Calculated properties

We ran TASK on Al3P2As (P3m1) and found that its CBM effective mass is 0.31 m_e. We ran r²SCAN on YV2Ga2 (I4/mmm) (under an applied pressure of 5 GPa) and found that its calculated bandgap is 0.0 eV.